First-principles data

| Compound | Symmetry | Theory | ΔH_f [eV/atom] |
|---|---|---|---|
| Ni3RhTi3 | P63/m | r2SCAN meta-GGA | -0.46 |
| CoAuGe2 | R-3m | r2SCAN meta-GGA | 0.09 |